DFT results

According to r2SCAN meta-GGA, trigonal Tl3V5O14 (No. 157) has a formation energy of -2.24 eV/atom.

According to r2SCAN+U, MnB2O4 (P21/c) has a formation energy of -2.51 eV/atom.

At the r2SCAN+rVV10 level, tetragonal PrOI (No. 129) shows a formation energy of -2.96 eV/atom.

At the r2SCAN+U+rVV10 level, triclinic VCl3 (No. 2) shows a formation energy of -1.50 eV/atom. As measured, VCl3 (BiI3 type, R-3) has a formation enthalpy of -137 kcal/mol.